First-principles data

Formula, Symmetry, Method, Volume [Å³/atom]
Cu2ScYO4, #164, hybrid DFT (HSE06), 14.1